Computed values

## orthorhombic nitrogen (Immm)
rev-vdW-DF2 results
median energy of the optical transitions: 10.80 eV

## trigonal InAl5SbAs5 (P3m1), pressurized to 4 GPa
PBEsol results
median energy of the optical transitions: 4.099 eV

## Cd2BiSbO6 (R-3), on the lattice of Zn2BiSbO6
PBEsol results
median energy of the optical transitions: 6.691 eV

## orthorhombic YCuO3 (yttrium copper oxide) (Pbcm)
r2SCANh results
remark: doubtful: the result may have an error that comes from the set-up or the analysis
median energy of the optical transitions: 4.674 eV

## Y2Ga4ScAlN8 (Amm2)
PBEsol results
median energy of the optical transitions: 5.788 eV

## stannite CZGS, shear strain of +1.5% between the [001] and [100] directions
r2SCAN results
median energy of the optical transitions: 5.111 eV
energy relative to the unstrained cell: 0.657 meV/atom
shear stress: 0.765 GPa

## orthorhombic bismuth fluoride (Cmcm)
HLE17 results
median energy of the optical transitions: 8.798 eV

## monoclinic gold trichloride (P21/c), +2.25% biaxial strain parallel to (001), zero out-of-plane strain
rev-vdW-DF2 results
median energy of the optical transitions: 3.899 eV
energy relative to the unstrained cell: 0.972 meV/atom
mean in-plane stress, positive in tension: 0.511 GPa

## tetragonal SiGe (P-4m2), +1.5% (100) biaxial strain
SCAN results
median energy of the optical transitions: 3.872 eV
energy relative to the unstrained cell: 5.914 meV/atom
mean in-plane stress, positive in tension: 3.027 GPa

## Y2SiCrO8 (I-4)
PBEsol results
median energy of the optical transitions: 4.926 eV

## As2SSe2 (C2/m), at 2 GPa
r2SCAN+D3(BJ) results
median energy of the optical transitions: 2.835 eV

## monoclinic Ca2Si3O8 (C2/m)
TM results
median energy of the optical transitions: 11.94 eV